Relaxed structures from a DFT study of Ga on Si's site next to Ga on Si's site in SiO2 (P3221)

They can include metastable forms and reference structures, such as a clean host or a free molecule. Learned potentials proposed many of the starting structures, and made any amorphous part.

A periodic cell (Ga2O96Si46), relaxed in HSE06:
144
Lattice="-12.4556 4.3147 0 -2.4911 -12.9442 0 7.4733 4.3147 10.9336" pbc="T T T"
Si -6.145 -10.783 0.028
Si -8.597 -6.396 0.034
Si -6.184 -2.036 0.021
Si -11.109 -1.935 0.085
Si -8.702 2.124 0.207
O -7.133 -6.063 0.623
O -2.249 -6.093 0.62
O -11.836 -5.992 0.602
O -12.157 2.424 0.606
O -4.722 -10.55 0.73
O -4.746 -1.822 0.716
O -9.713 -1.636 0.825
O -7.239 2.358 0.811
O -2.202 -11.305 0.982
O -4.695 -6.852 1.103
O -7.248 -2.506 1.141
O -2.233 -2.526 1.084
O -4.716 1.689 1.142
O -12.203 -2.39 1.174
O -9.514 -6.848 1.281
O -9.747 1.555 1.305
Si -3.562 -10.994 1.775
Si -11.008 -6.557 1.835
Si -6.125 -6.554 1.785
Si -1.224 -6.523 1.789
Si -3.65 -2.255 1.818
Si -8.649 -2.222 1.885
Si -11.198 2.018 1.856
Si -6.112 1.953 1.881
O -11.632 -7.901 2.477
O -6.662 -7.899 2.493
O -1.662 -7.92 2.456
O -9.161 -3.609 2.521
O -4.104 -3.599 2.583
O 0.61 -3.531 2.647
O -6.577 0.607 2.624
O -1.537 0.631 2.602
O 1.4 -1.037 2.845
O -3.424 -9.793 2.861
O -6 -5.388 2.893
O -1.2 -5.392 2.947
O -3.504 -1.071 2.901
O -5.96 3.144 2.944
O -10.972 -5.45 3.018
O -8.494 -1.134 3.061
Si -7.579 -8.627 3.604
Si -2.567 -8.641 3.578
Si -10.107 4.364 3.566
Si -10.046 -4.317 3.671
Si -5.076 -4.315 3.654
Si -0.277 -4.326 3.725
Si -7.566 -0.006 3.733
Si -2.569 -0.004 3.665
O -8.632 -7.589 4.248
O -3.537 -7.564 4.297
O -3.497 1.143 4.316
O 1.413 1.141 4.296
O -10.969 -3.219 4.399
O -6.021 -3.215 4.365
O -8.491 1.13 4.393
O -1.235 -3.313 4.542
O -1.608 -9.269 4.715
O -9.209 3.643 4.69
O -4.12 3.676 4.735
O -4.198 -5.059 4.788
O 0.715 -5.051 4.766
O -9.078 -5.014 4.758
O -1.791 -0.762 4.871
O -6.65 -0.689 4.863
Si -8.684 -6.444 5.383
Si -3.688 -6.44 5.444
Si -3.693 2.287 5.441
Si 1.319 2.294 5.42
Si 1.269 -6.376 5.493
Si -6.243 -2.099 5.503
Si -8.699 2.329 5.454
Si -1.316 -2.112 5.612
O -7.196 -6.328 5.973
O 2.741 2.505 6.144
O -2.281 -6.15 6.178
O -9.805 -1.707 6.24
O -2.31 2.497 6.239
O -7.301 2.702 6.167
O -4.86 -1.865 6.293
O 0.116 -1.858 6.29
O -7.356 -2.578 6.548
O 2.666 -2.453 6.549
O -4.84 1.821 6.473
O 0.226 1.878 6.531
O -7.233 6.081 6.544
O -4.73 -6.937 6.578
O 0.206 -6.885 6.593
O -2.386 -2.52 6.787
Si -6.222 -6.766 7.168
Si -6.243 2.081 7.217
Si -1.2 -6.566 7.303
Si 1.281 -2.25 7.34
Si -8.727 -2.236 7.318
Si 3.8 2.022 7.259
Si -1.164 2.112 7.303
Si -3.767 -2.01 7.424
O -6.84 0.695 7.763
O -4.214 4.809 7.866
O 3.251 -7.932 7.986
O 3.291 0.671 7.972
O -1.678 -7.879 8.089
O 0.896 -3.625 8.085
O -1.514 0.761 8.106
O -6.31 -5.595 8.26
O -3.614 -0.707 8.311
O -1.047 -5.36 8.361
O 1.407 -1.074 8.433
O 3.943 3.153 8.398
O -1.053 3.288 8.397
O 3.928 -5.447 8.475
O -6.045 3.081 8.473
O -4.276 -3.152 8.581
Si -7.661 0.118 9.035
Si 2.373 -8.68 9.104
Si 2.344 0.041 9.119
Si -5.117 4.245 9.083
Si -0.074 -4.347 9.152
O -5.617 -2.847 9.164
Si -2.53 0.121 9.177
Si -0.14 4.357 9.172
Ga -5.318 -4.694 9.334
O 3.815 -3.058 9.649
O -6.057 5.382 9.737
O 1.416 -7.627 9.846
O 1.407 1.173 9.785
O -1.02 -3.275 9.888
O -3.4 1.224 9.935
O -1.123 5.427 9.88
O 0.828 -5.112 10.247
O -1.703 -0.782 10.211
O -6.652 -0.292 10.19
O 5.86 3.587 10.182
O -4.146 3.699 10.25
O 3.256 -0.601 10.286
O 0.782 3.66 10.297
O -4.271 -5.077 10.655
Si 3.777 -2.01 10.878
Ga -6.004 -1.754 10.923
Si 6.307 2.205 10.88

A periodic cell (Ga2O96Si46, charge -1, net moment 1 μB), relaxed in HSE06:
144
Lattice="-12.4556 4.3147 0 -2.4911 -12.9442 0 7.4733 4.3147 10.9336" pbc="T T T"
Si -13.621 -6.362 -0.001
Si -8.649 -6.38 0.016
Si -3.672 -6.321 0.047
Si -11.137 -2.038 0.026
Si -8.676 2.277 0.004
O -12.208 2.635 0.636
O -4.773 -10.458 0.693
O -12.198 -6.173 0.724
O -7.241 -6.097 0.742
O -4.728 -1.817 0.693
O -7.26 2.524 0.729
O -2.275 -6.002 0.778
O -9.719 -1.802 0.753
O -2.264 -11.15 1.084
O -9.713 -6.921 1.1
O -4.749 -6.82 1.141
O -7.215 -2.555 1.076
O -12.243 -2.45 1.12
O -2.212 -2.511 1.097
O -4.769 1.804 1.097
O -9.755 1.855 1.124
Si -3.684 -10.886 1.798
Si -11.124 -6.645 1.826
Si -8.618 -2.306 1.826
Si -3.636 -2.263 1.799
Si -11.199 2.114 1.782
Si -6.176 2.059 1.831
Si -6.167 -6.553 1.854
Si -1.191 -6.507 1.863
O 0.689 -3.566 2.403
O -11.627 -7.999 2.54
O -1.674 -7.897 2.525
O -9.064 -3.706 2.481
O -4.077 -3.659 2.47
O -6.639 0.693 2.55
O -1.651 0.708 2.549
O -6.662 -7.904 2.578
O -3.543 -9.704 2.889
O -10.954 -5.497 2.929
O -3.509 -1.105 2.922
O 1.383 -1.091 2.946
O -6.031 3.223 2.942
O -6.006 -5.389 2.954
O -1.067 -5.387 3.01
O -8.442 -1.168 2.959
Si -2.604 -8.619 3.623
Si -10.063 -4.329 3.601
Si -5.019 -4.299 3.612
Si -0.182 -4.18 3.627
Si -2.615 0.024 3.65
Si -7.612 -8.612 3.673
Si -7.541 -0.039 3.677
Si -10.092 4.284 3.658
O -11.032 -3.207 4.15
O -1.17 -3.035 4.221
O -5.9 -3.129 4.257
O -3.581 1.141 4.299
O -8.569 -7.528 4.381
O -3.544 -7.535 4.354
O -8.499 1.058 4.369
O 1.447 1.087 4.365
O -1.678 -9.342 4.727
O -4.1 -4.997 4.738
O -9.15 -4.993 4.765
O 0.752 -4.663 4.808
O -6.59 -0.689 4.803
O -1.718 -0.595 4.843
O -9.173 3.561 4.765
O -4.193 3.637 4.797
Ga 1.23 -6.274 5.407
Si -8.694 -6.352 5.489
Si -3.643 -6.363 5.461
Si -6.006 -2.051 5.46
Si -1.181 -1.992 5.451
Si -8.665 2.211 5.482
Si -3.708 2.252 5.463
Si 1.29 2.256 5.465
O -9.431 -1.599 5.937
O 0.281 -1.775 6.102
O -4.529 -1.737 6.056
O -7.256 -6.119 6.175
O -2.222 -6.126 6.169
O -7.253 2.512 6.199
O -2.288 2.493 6.185
O 2.7 2.517 6.189
O -4.741 -6.797 6.561
O -6.871 -2.653 6.643
O 2.73 -2.57 6.603
O -2.137 -2.506 6.649
O -4.77 1.761 6.571
O 0.207 1.809 6.576
O -7.27 6.134 6.612
O 0.272 -6.843 6.798
Si -1.19 -6.574 7.343
Si -6.162 -6.549 7.274
Si 1.284 -2.296 7.259
Si -3.6 -2.236 7.275
Si -6.176 2.044 7.306
Si 3.746 2.012 7.309
Si -1.209 2.052 7.301
Ga -8.46 -2.386 7.393
O 3.128 -8.183 7.84
O 0.759 -3.662 7.931
O 3.271 0.59 7.914
O -1.755 -7.929 8.014
O -4.138 -3.592 7.96
O -6.657 0.696 8.031
O -1.663 0.688 8.027
O -4.122 5.024 7.991
O -6.023 -5.387 8.383
O 1.407 -1.167 8.415
O -3.53 -1.098 8.421
O -5.994 3.221 8.398
O -1.092 3.201 8.428
O -1.17 -5.402 8.468
O 3.79 3.06 8.533
O 3.898 -5.403 8.614
Si 2.275 -8.705 9.071
Si -5.079 -4.283 9.076
Si -0.144 -4.331 9.091
Si -2.603 0.001 9.145
Si 2.35 -0.04 9.082
Si -5.055 4.324 9.103
Si -0.154 4.304 9.138
Si -7.569 0.011 9.186
O 1.386 -7.568 9.802
O -6.018 -3.181 9.788
O -1.012 -3.181 9.807
O 1.442 1.106 9.761
O -5.993 5.427 9.807
O 4.001 -3.155 9.887
O -3.536 1.104 9.855
O -1.092 5.389 9.87
O -4.149 -4.997 10.191
O 0.813 -5.028 10.189
O 3.279 -0.674 10.238
O -4.109 3.634 10.213
O 0.811 3.61 10.229
O 5.747 3.627 10.209
O -1.683 -0.695 10.272
O -6.563 -0.637 10.285
Si 1.285 -6.397 10.897
Si 1.326 2.242 10.905
Si 6.297 2.293 10.896

A periodic cell (Ga2O96Si46, charge -2), relaxed in HSE06:
144
Lattice="-12.4556 4.3147 0 -2.4911 -12.9442 0 7.4733 4.3147 10.9336" pbc="T T T"
Si -6.102 -10.675 0.007
Si -8.637 -6.394 0.047
Si -8.677 2.313 0.013
O -11.971 -5.994 0.622
O -4.689 -10.383 0.703
O -7.184 -6.086 0.686
O -2.291 -6.09 0.667
O -9.777 -1.842 0.711
O -4.774 -1.826 0.711
O -12.219 2.447 0.72
O -7.199 2.455 0.677
O -4.733 -6.84 1.121
O -12.266 -2.552 1.116
O -7.269 -2.526 1.094
O -2.273 -2.539 1.083
O -4.693 1.803 1.115
O -9.689 1.736 1.158
O -9.595 -6.86 1.25
O -2.193 -11.11 1.397
Si -11.099 -6.55 1.803
Si -6.154 -6.566 1.828
Si -1.244 -6.586 1.792
Si -8.684 -2.261 1.817
Si -3.683 -2.278 1.816
Si -11.121 2.028 1.822
Si -6.137 2.034 1.791
Si -3.662 -10.846 1.88
O -11.654 -7.9 2.512
O -6.66 -7.921 2.537
O -1.754 -7.912 2.543
O -11.595 0.664 2.546
O -6.608 0.67 2.512
O -1.799 0.752 2.525
O -9.13 -3.615 2.557
O -4.157 -3.63 2.554
O -6.028 -5.411 2.948
O -1.068 -5.409 2.895
O -8.533 -1.078 2.904
O -3.558 -1.124 2.936
O 1.434 -1.107 2.92
O -6.021 3.189 2.912
O -3.688 -9.683 3.026
O -10.967 -5.454 3.007
Si -7.594 -8.652 3.633
Si -0.108 -4.344 3.628
Si -7.577 0.007 3.616
Si -2.64 -0.004 3.648
Si -10.098 4.338 3.603
Si -2.669 -8.621 3.667
Si -10.037 -4.342 3.678
Si -5.101 -4.312 3.677
O -8.568 -7.586 4.342
O -1.019 -3.221 4.334
O -8.509 1.119 4.317
O -3.557 -7.506 4.408
O -10.96 -3.249 4.418
O -6.042 -3.206 4.371
O -3.592 1.03 4.437
O 1.417 1.081 4.375
O -6.653 -0.687 4.729
O -1.618 -0.69 4.69
O -9.159 3.634 4.72
O -4.165 3.581 4.737
O -1.699 -9.333 4.751
O 0.802 -5.062 4.751
O -9.058 -5.025 4.763
O -4.188 -5.014 4.8
Si -1.155 -2.042 5.429
Si -8.664 2.282 5.427
Si -8.644 -6.418 5.455
Si -3.706 -6.364 5.536
Si 1.319 -6.389 5.506
Si -6.157 -2.026 5.478
Si -3.712 2.236 5.501
Si 1.272 2.252 5.467
O -7.206 -6.24 6.126
O 0.266 -1.774 6.146
O -4.722 -1.731 6.133
O -7.246 2.579 6.128
O -2.265 -6.096 6.207
O -9.744 -1.756 6.24
O -2.295 2.496 6.222
O 2.688 2.521 6.194
O -2.225 -2.466 6.53
O -4.749 -6.886 6.639
O 0.221 -6.856 6.592
O 2.733 -2.507 6.551
O -7.252 -2.441 6.578
O -4.794 1.819 6.617
O 0.201 1.798 6.588
O -7.26 6.116 6.558
Si -3.677 -2.322 7.241
Si -6.209 -6.704 7.327
Si -1.192 -6.566 7.31
Si 1.321 -2.233 7.277
Si -6.243 2.049 7.281
Si -1.21 2.047 7.329
Si 3.79 2.08 7.286
Si -8.641 -2.207 7.353
O -4.112 -3.739 7.761
O -6.791 0.678 7.894
O -4.234 4.788 7.866
O -1.681 -7.926 8.021
O 3.325 -7.922 7.985
O 0.819 -3.581 7.999
O -1.671 0.683 8.047
O 3.329 0.723 8.025
O -1.011 -5.413 8.416
O -3.517 -1.171 8.383
O 1.46 -1.066 8.385
O -1.054 3.216 8.431
O 3.943 3.246 8.386
O -6.227 -5.704 8.532
O 3.864 -5.375 8.479
O -6.149 3.144 8.462
Si 2.421 -8.625 9.109
Ga -5.254 -4.27 9.091
Si -0.085 -4.308 9.125
Si -2.623 -0.072 9.125
Si -7.685 0.117 9.139
Si 2.354 0.052 9.121
Si -5.132 4.234 9.082
Si -0.149 4.353 9.137
O -6.362 -2.953 9.493
O 3.77 -2.999 9.638
O 1.489 -7.534 9.84
O -3.568 1.032 9.823
O 1.385 1.176 9.755
O -6.022 5.371 9.798
O -1.09 5.458 9.811
O -1.022 -3.236 9.866
O 0.874 -5.009 10.213
O -4.19 3.548 10.2
O 5.818 3.577 10.21
O -1.675 -0.736 10.252
O 3.22 -0.577 10.327
O 0.789 3.669 10.268
O -4.167 -4.922 10.409
O -6.821 -0.268 10.398
Si 3.745 -1.999 10.9
Ga -6.182 -1.903 10.907
Si -3.721 2.19 10.927
Si 6.305 2.217 10.912
Si 1.273 2.283 10.926

A periodic cell (Ga2O96Si46), relaxed in DD-r2SCAN (41.7% exact exchange):
144
Lattice="-12.2604 4.2471 0 -2.4521 -12.7414 0 7.3562 4.2471 10.7833" pbc="T T T"
Si -6.021 -10.595 0.022
Si -8.423 -6.268 0.024
Si -6.052 -1.987 0.009
Si -10.905 -1.878 0.059
Si -8.526 2.107 0.179
O -11.582 -5.924 0.542
O -11.895 2.4 0.529
O -6.947 -5.986 0.569
O -2.152 -5.991 0.562
O -4.6 -1.794 0.648
O -4.583 -10.388 0.667
O -9.492 -1.611 0.748
O -7.054 2.329 0.733
O -2.1 -11.142 0.97
O -4.551 -6.749 1.121
O -2.125 -2.484 1.09
O -7.064 -2.459 1.158
O -11.951 -2.347 1.171
O -4.573 1.652 1.164
O -9.296 -6.733 1.282
O -9.532 1.522 1.29
Si -3.466 -10.848 1.731
Si -1.173 -6.439 1.745
Si -10.798 -6.477 1.794
Si -5.993 -6.481 1.756
Si -8.486 -2.205 1.841
Si -3.556 -2.242 1.776
Si -5.99 1.901 1.84
Si -10.987 1.97 1.801
O -11.424 -7.815 2.41
O -6.556 -7.819 2.423
O -1.632 -7.829 2.379
O -9.024 -3.586 2.434
O -4.039 -3.587 2.492
O 0.59 -3.508 2.538
O -6.503 0.559 2.529
O -1.512 0.579 2.521
O -3.363 -9.677 2.836
O 1.385 -1.051 2.814
O -5.919 -5.339 2.876
O -1.187 -5.344 2.92
O -3.457 -1.094 2.884
O -5.886 3.06 2.927
O -10.817 -5.387 2.976
O -8.394 -1.147 3.035
Si -7.479 -8.492 3.546
Si -2.536 -8.501 3.516
Si -9.951 4.305 3.503
Si -9.909 -4.24 3.599
Si -5.007 -4.242 3.588
Si -0.287 -4.246 3.649
Si -2.538 -0.001 3.602
Si -7.484 0.003 3.658
O -8.51 -7.428 4.151
O -3.5 -7.409 4.193
O -5.928 -3.109 4.245
O -3.453 1.166 4.202
O 1.382 1.176 4.172
O -10.82 -3.119 4.276
O -8.39 1.164 4.267
O -1.24 -3.211 4.414
O -1.597 -9.078 4.681
O -8.961 -4.894 4.711
O -4.145 -4.937 4.747
O 0.694 -4.915 4.72
O -9.085 3.639 4.67
O -4.082 3.652 4.699
O -1.778 -0.703 4.836
O -6.581 -0.627 4.811
Si -8.532 -6.315 5.299
Si 1.32 2.28 5.33
Si -3.618 -6.318 5.36
Si 1.269 -6.242 5.396
Si -6.125 -2.027 5.404
Si -8.549 2.315 5.37
Si -3.615 2.268 5.356
Si -1.294 -2.062 5.525
O -7.041 -6.209 5.85
O -2.2 -6.049 6.049
O 2.751 2.466 6.012
O -7.133 2.644 6.038
O -4.732 -1.784 6.145
O -9.592 -1.672 6.095
O -2.215 2.472 6.095
O 0.147 -1.844 6.163
O -4.705 1.769 6.416
O -4.622 -6.821 6.511
O 0.256 -6.763 6.52
O -7.181 -2.542 6.474
O 2.671 -2.424 6.483
O 0.278 1.832 6.46
O -7.068 5.983 6.48
O -2.325 -2.5 6.705
Si -6.121 -6.691 7.057
Si -6.123 2.013 7.109
Si 3.758 1.965 7.15
Si -1.164 -6.492 7.189
Si -8.568 -2.223 7.195
Si 1.273 -2.249 7.23
Si -1.127 2.041 7.185
Si -3.714 -2.02 7.317
O -6.744 0.638 7.621
O -4.176 4.668 7.685
O 3.178 -7.847 7.812
O 3.222 0.615 7.816
O -1.669 -7.822 7.903
O 0.866 -3.626 7.929
O -1.533 0.678 7.91
O -6.265 -5.602 8.206
O -1.052 -5.338 8.291
O 1.365 -1.104 8.343
O -3.582 -0.796 8.291
O 3.861 3.061 8.31
O -1.046 3.162 8.323
O 3.853 -5.404 8.378
O -4.321 -3.194 8.36
O -5.969 2.984 8.378
Si -7.553 0.101 8.902
Si -5.053 4.168 8.934
Si 2.318 -8.544 8.96
Si -0.095 -4.288 9.025
O -5.578 -2.829 9.021
Si 2.291 0.027 8.983
Si -2.5 0.106 9.046
Si -0.146 4.271 9.026
Ga -5.325 -4.655 9.261
O 3.745 -3 9.491
O 1.373 1.174 9.616
O -5.973 5.323 9.554
O 1.382 -7.466 9.663
O -1.022 -3.177 9.7
O -3.357 1.247 9.734
O -1.104 5.37 9.693
O -1.64 -0.699 10.116
O -6.548 -0.277 10.054
O 5.767 3.568 10.05
O -4.084 3.685 10.114
O 0.796 -4.991 10.151
O 3.202 -0.572 10.156
O 0.779 3.635 10.168
O -4.204 -4.974 10.519
Si 3.748 -1.968 10.719
Ga -5.862 -1.725 10.739
Si 6.242 2.189 10.705

A periodic cell (Ga2O96Si46, charge -1, net moment 1 μB), relaxed in DD-r2SCAN (41.7% exact exchange):
144
Lattice="-12.2604 4.2471 0 -2.4521 -12.7414 0 7.3562 4.2471 10.7833" pbc="T T T"
Si -8.5 -6.259 0.014
Si -3.6 -6.197 0.043
Si -10.949 -1.984 0.02
Si -8.532 2.261 0.002
O -4.651 -10.293 0.648
O -4.613 -1.791 0.647
O -11.975 2.585 0.593
O -11.956 -6.073 0.666
O -7.075 -6.003 0.686
O -2.188 -5.906 0.724
O -9.519 -1.772 0.701
O -7.103 2.481 0.679
O -2.178 -10.977 1.109
O -9.51 -6.806 1.129
O -7.057 -2.531 1.099
O -2.135 -2.48 1.121
O -12.002 -2.418 1.138
O -9.56 1.815 1.144
O -4.647 1.772 1.12
O -4.623 -6.715 1.163
Si -3.612 -10.739 1.775
Si -10.94 -6.563 1.798
Si -6.056 -6.476 1.825
Si -1.157 -6.427 1.835
Si -8.474 -2.301 1.8
Si -3.57 -2.253 1.776
Si -6.069 2.001 1.804
Si -11.013 2.052 1.757
O 0.659 -3.552 2.34
O -8.958 -3.695 2.406
O -4.039 -3.644 2.407
O -11.471 -7.918 2.458
O -6.579 -7.827 2.497
O -1.669 -7.811 2.452
O -6.558 0.636 2.474
O -1.646 0.651 2.477
O -3.511 -9.593 2.89
O -10.825 -5.453 2.929
O -3.484 -1.126 2.915
O 1.333 -1.116 2.937
O -5.968 3.131 2.937
O -5.938 -5.348 2.951
O -1.074 -5.339 3.001
O -8.332 -1.2 2.957
Si -9.945 -4.264 3.548
Si -7.519 -8.48 3.617
Si -2.589 -8.483 3.574
Si -4.97 -4.235 3.566
Si -0.203 -4.119 3.577
Si -7.447 -0.046 3.624
Si -2.599 0.018 3.599
Si -9.961 4.214 3.601
O -10.888 -3.121 4.055
O -1.171 -2.963 4.14
O -5.84 -3.05 4.166
O -3.546 1.153 4.211
O -8.456 -7.37 4.279
O -3.514 -7.376 4.258
O -8.392 1.069 4.272
O 1.401 1.109 4.262
O -1.671 -9.151 4.701
O -9.039 -4.874 4.73
O -4.06 -4.877 4.715
O -9.048 3.542 4.728
O 0.725 -4.562 4.764
O -6.501 -0.643 4.767
O -1.708 -0.557 4.801
O -4.15 3.614 4.761
Ga 1.219 -6.16 5.333
Si -8.548 -6.229 5.409
Si -3.575 -6.243 5.39
Si -5.903 -2.002 5.382
Si -1.152 -1.945 5.376
Si -8.521 2.192 5.402
Si -3.637 2.237 5.387
Si 1.285 2.241 5.387
O -4.423 -1.716 5.943
O -9.256 -1.571 5.855
O -7.099 -6.014 6.047
O 0.311 -1.74 5.991
O -2.143 -6.035 6.055
O -7.098 2.468 6.076
O -2.206 2.46 6.061
O 2.707 2.475 6.066
O -4.624 -6.695 6.511
O 2.722 -2.535 6.539
O -4.648 1.731 6.517
O 0.251 1.776 6.519
O -6.73 -2.612 6.572
O -2.069 -2.472 6.583
O -7.109 6.027 6.553
O 0.309 -6.74 6.732
Si -6.059 -6.465 7.171
Si -1.156 -6.5 7.243
Si 1.271 -2.28 7.158
Si -3.535 -2.227 7.173
Si -6.07 1.985 7.205
Si -1.177 1.997 7.197
Si 3.705 1.96 7.207
Ga -8.313 -2.379 7.303
O 3.081 -8.097 7.724
O -4.087 -3.581 7.819
O 0.724 -3.638 7.794
O 3.205 0.549 7.78
O -4.091 4.907 7.839
O -1.74 -7.854 7.869
O -6.577 0.637 7.882
O -1.658 0.633 7.874
O -5.959 -5.338 8.302
O 1.365 -1.181 8.329
O -3.502 -1.12 8.334
O -5.93 3.127 8.322
O -1.099 3.108 8.346
O -1.17 -5.36 8.383
O 3.713 2.984 8.436
O 3.814 -5.358 8.529
Si 2.216 -8.568 8.95
Si -0.17 -4.263 8.968
Si -5.028 -4.214 8.95
Si -2.588 -0.002 9.013
Si 2.289 -0.037 8.958
Si -0.177 4.234 9.012
Si -5.008 4.255 8.976
Si -7.481 0.01 9.058
O 1.337 -7.413 9.631
O -5.953 -3.089 9.613
O -1.034 -3.1 9.638
O 1.389 1.125 9.589
O -5.933 5.378 9.633
O 3.908 -3.062 9.703
O -3.503 1.125 9.677
O -1.102 5.346 9.689
O -4.114 -4.877 10.092
O 0.778 -4.908 10.087
O 3.203 -0.619 10.136
O -4.067 3.62 10.104
O 0.77 3.59 10.132
O 5.625 3.606 10.115
O -6.488 -0.584 10.18
O -1.677 -0.647 10.161
Si 1.278 -6.276 10.748
Si 6.205 2.273 10.749
Si -6.039 -1.991 10.78
Si 1.313 2.223 10.755

A periodic cell (Ga2O96Si46, charge -2), relaxed in DD-r2SCAN (41.7% exact exchange):
144
Lattice="-12.2604 4.2471 0 -2.4521 -12.7414 0 7.3562 4.2471 10.7833" pbc="T T T"
Si -5.991 -10.487 0.013
Si -8.493 -6.274 0.042
Si -8.524 2.307 0.011
O -7.032 -5.995 0.642
O -2.213 -5.977 0.631
O -11.745 -5.889 0.591
O -7.038 2.442 0.624
O -4.569 -10.227 0.672
O -9.575 -1.817 0.664
O -4.646 -1.783 0.661
O -11.972 2.404 0.673
O -4.615 -6.736 1.135
O -12.032 -2.513 1.132
O -7.101 -2.482 1.118
O -2.186 -2.504 1.103
O -4.577 1.772 1.137
O -9.48 1.714 1.177
O -9.41 -6.754 1.255
O -2.111 -10.933 1.407
Si -10.914 -6.466 1.778
Si -6.046 -6.488 1.799
Si -1.213 -6.501 1.768
Si -8.531 -2.251 1.792
Si -3.607 -2.262 1.787
Si -10.923 1.974 1.799
Si -6.032 1.986 1.762
Si -3.583 -10.705 1.86
O -11.488 -7.813 2.444
O -6.542 0.623 2.426
O -6.573 -7.842 2.462
O -1.752 -7.824 2.474
O -9 -3.609 2.481
O -4.114 -3.613 2.474
O -11.419 0.609 2.478
O -1.764 0.685 2.456
O -5.96 -5.366 2.938
O -1.068 -5.362 2.895
O -8.424 -1.107 2.908
O -3.518 -1.145 2.93
O 1.395 -1.128 2.918
O -5.954 3.099 2.911
O -3.645 -9.578 3.021
O -10.818 -5.405 3
Si -7.502 -8.513 3.582
Si -2.652 -8.486 3.62
Si -9.904 -4.271 3.625
Si -0.126 -4.271 3.58
Si -5.044 -4.245 3.619
Si -7.483 0.008 3.562
Si -2.618 -0.003 3.598
Si -9.96 4.272 3.557
O -8.457 -7.418 4.241
O -1.025 -3.12 4.225
O -8.401 1.136 4.225
O -3.533 -7.354 4.315
O -10.811 -3.145 4.304
O -5.966 -3.116 4.268
O -3.559 1.068 4.319
O 1.372 1.1 4.289
O -1.688 -9.144 4.724
O -8.946 -4.901 4.742
O 0.766 -4.93 4.736
O -6.554 -0.627 4.691
O -1.629 -0.635 4.686
O -9.027 3.619 4.692
O -4.126 3.574 4.715
O -4.136 -4.895 4.758
Si -8.493 -6.293 5.38
Si 1.314 -6.262 5.428
Si -6.039 -1.969 5.395
Si -1.126 -1.991 5.359
Si -3.639 2.227 5.42
Si 1.272 2.243 5.398
Si -8.511 2.267 5.354
Si -3.634 -6.24 5.459
O -7.043 -6.139 6.001
O -4.594 -1.707 6.008
O 0.307 -1.749 6.028
O -7.08 2.533 6.01
O -2.18 -5.998 6.083
O -9.54 -1.727 6.117
O -2.209 2.461 6.095
O 2.702 2.49 6.073
O 0.268 -6.758 6.534
O -2.14 -2.455 6.483
O 2.738 -2.464 6.498
O -7.086 -2.398 6.516
O 0.251 1.778 6.543
O -7.09 6.013 6.51
O -4.627 -6.771 6.587
O -4.667 1.776 6.558
Si -3.604 -2.315 7.139
Si -6.098 -6.612 7.222
Si -1.157 -6.489 7.206
Si 1.314 -2.221 7.179
Si -6.122 1.993 7.179
Si -1.177 1.998 7.228
Si 3.75 2.026 7.189
Si -8.484 -2.188 7.253
O -4.082 -3.718 7.625
O -4.175 4.688 7.733
O -8.996 -3.583 7.845
O -6.694 0.634 7.762
O -1.678 -7.847 7.868
O 0.793 -3.57 7.856
O -1.664 0.633 7.896
O 3.254 0.671 7.878
O -1.011 -5.375 8.34
O -3.479 -1.197 8.299
O 1.405 -1.085 8.306
O 3.869 3.156 8.312
O -6.164 -5.633 8.43
O 3.781 -5.314 8.39
O -6.06 3.064 8.368
O -1.071 3.133 8.354
Si 2.369 -8.487 8.987
Ga -5.207 -4.202 8.964
Si -0.104 -4.244 9.002
Si -2.605 -0.074 8.997
Si 2.293 0.049 8.995
Si -7.581 0.115 9.013
Si -5.067 4.173 8.955
Si -0.172 4.285 9.009
O -6.285 -2.878 9.356
O 3.7 -2.926 9.487
O -3.537 1.051 9.648
O 1.347 1.191 9.595
O -5.952 5.323 9.626
O -1.088 5.415 9.644
O 1.448 -7.375 9.67
O -1.033 -3.149 9.689
O 0.844 -4.887 10.118
O -1.664 -0.682 10.143
O -4.138 3.535 10.093
O 5.717 3.564 10.111
O 3.156 -0.538 10.208
O 0.759 3.649 10.155
O -4.131 -4.807 10.29
O -6.719 -0.234 10.271
Si 3.703 -1.948 10.752
Ga -6.069 -1.848 10.762
Si -3.649 2.176 10.774
Si 6.228 2.202 10.761
Si 1.272 2.272 10.776
